| crystal | symmetry | system | method | remark | result |
|---|---|---|---|---|---|
| ordered GeSe$_{0.75}$S$_{0.25}$ | P$\bar{1}$ | C dopant on a Se site, ordered alloy, Wyckoff position 2i, coordinated by 3 Ge at an average distance of 2.57 Å | DD-RSH-CAM | - | shortest C–Ge separation, defect charge 0 1.82 Å; C off-site displacement, q = 0 0.50 Å; shortest C–Ge separation, defect charge -1 2.01 Å; C off-site displacement, q = -1 0.33 Å; shortest C–Ge separation, defect charge -2 2.02 Å; C off-site displacement, q = -2 0.32 Å |
| argutite (germanium dioxide) | - | C dopant on an O site | HSE06 | - | shortest C–Ge separation, defect charge 0 1.95 Å; C off-site displacement, q = 0 0.04 Å; shortest C–Ge separation, defect charge -1 1.88 Å; C off-site displacement, q = -1 0.03 Å |
| α-germanium telluride | R3m | C dopant on a Ge site | r2SCAN+rVV10 | this charge state isn't settled | shortest C–Ge separation, defect charge 0 2.02 Å; C off-site displacement, q = 0 2.72 Å; shortest C–Ge separation, defect charge -2 2.04 Å; C off-site displacement, q = -2 2.52 Å |